{"formula": "clean (0001) surface of ruthenium", "case": "band of the C-H stretch of CH2 bonded to C and three Ru (the higher in wavenumber of 2 such; one mode per cell) at the reacting site after the step ZnEt* → Zn* + Et* (earlier: ZnEt2 dissociates at its bond to Et), cell area 1.0 nm²", "xc": "r2SCAN+rVV10", "remark": "the product may have lower forms", "mean length of the stretching bonds [Å]": 1.151, "Cartesian force constant between the bond's two atoms (along the bond) [eV/Å²]": 17.6}
{"formula": "α-cristobalite SiO2(101) surface with 4.9 single silanol groups per nm²", "case": "band of the antisymmetric C-H stretch of CH3 bonded to Si (4 modes per cell) at the reacting site after the step O-H* + SiMe3(OEt) → O-SiMe2(OEt)* + CH4, cell area 1.6 nm²", "xc": "r2SCAN+rVV10", "remark": "the product may have lower forms", "mean length of the stretching bonds [Å]": 1.094, "Cartesian force constant between the bond's two atoms (along the bond) [eV/Å²]": 30.1}
{"formula": "a-InGaZnO4 terminated by OH at an areal density of 6.9 nm⁻²", "case": "band of the Ga-O stretch of O bonded to Ga and Si (mixed with the antisymmetric Si-O stretch of O bonded to Ga and Si; the higher in wavenumber of 2 such; one mode per cell) at the reacting site after the step O-H* + O-SiMe2(NMe2)* → (O)2SiMe2* + HNMe2 (earlier: SiMe2(NMe2)2 binds at O-H and loses NMe2 as HNMe2), cell area 1.2 nm²", "xc": "DFT (PBEsol)", "remark": "one small patch, and a learned potential made the glass; the product may have lower forms", "mean length of the stretching bonds [Å]": 1.790}
{"formula": "Ir(111) covered by a quarter monolayer of fcc-hollow O in a (2×2) structure", "case": "band of the symmetric Pt-C stretch of CH3 bonded to Pt (one mode per cell) at the reacting site after the step Pt(MeCp)Me3 → C9H15Pt* + H* (Pt(MeCp)Me3 dissociates at a C-H bond of the ring's methyl), cell area 1.0 nm²", "xc": "rev-vdW-DF2", "remark": "the product may have lower forms", "mean length of the stretching bonds [Å]": 2.061}
{"formula": "(2×1)-reconstructed Si(001) with all other surface sites left bare", "case": "band of the symmetric Ge-Si stretch of SiH2 bonded to two Ge (one mode per cell) at the reacting site before the step SiH2* → SiH* + H* (bridging neighbouring atoms of two dimers in one row (Ge and Ge)), cell area 2.4 nm²", "xc": "rev-vdW-DF2", "mean length of the stretching bonds [Å]": 2.465}
{"formula": "β-Si3N4(0001) with 6.0 NH2 and 6.0 NH per nm²", "case": "band of the antisymmetric Si-N stretch of N bonded to Hf and two Si (one mode per cell) at the reacting site after the step N-HfCl(NH2)2* + NH3 → N-Hf(NH2)3* + HCl (earlier: HfCl4 binds at N-H and loses Cl as HCl, then NH3 replaces the grafted group's Cl with NH2, releasing HCl (twice)), 1.5 nm² cell", "xc": "r2SCAN+rVV10", "remark": "the product may have lower forms", "mean length of the stretching bonds [Å]": 1.695, "Cartesian force constant between the bond's two atoms (along the bond) [eV/Å²]": 20.7, "share of the named motion in the band [%]": 66}
{"formula": "hydroxylated α-Al2O3(0001) (15.3 bridging OH/nm²)", "case": "band of the antisymmetric Ru-C stretch of C bonded to O and Ru (mixed with the skeletal bend at Ru bonded to six C and O; one mode per cell) at the reacting site after the step Ru(chd)(CO)3 → Ru(chd)(CO)2* + CO (chd = 1,3-cyclohexadiene), cell area 1.4 nm²", "xc": "rev-vdW-DF2", "remark": "the product may have lower forms", "mean length of the stretching bonds [Å]": 1.883}
{"formula": "clean (111) surface of rhodium", "case": "band of the antisymmetric C-H stretch of CH3 bonded to O (2 modes per cell) at the reacting site before the step OMe* + H* → MeOH (earlier: MeOH dissociates at a bond to H), cell area 1.0 nm²", "xc": "rev-vdW-DF2", "mean length of the stretching bonds [Å]": 1.102}
{"formula": "clean (110) surface of molybdenum", "case": "band of the C-C stretch of CH3 bonded to C (one mode per cell) at the reacting site before the step Et* → CH2=CH2* + H* (earlier: Et is adsorbed alone), cell area 1.1 nm²", "xc": "DFT (PBEsol)", "mean length of the stretching bonds [Å]": 1.510}